{"compound": "gaseous RhCp(NCMe)⁺", "system": "doublet, rearranged, cation of: (acetonitrile)(cyclopentadienyl)rhodium", "method": "ωB97X-D3(BJ)", "Hirshfeld charge on the Rh atom [e]": 0.47, "Hirshfeld spin population on the Rh atom": 0.70}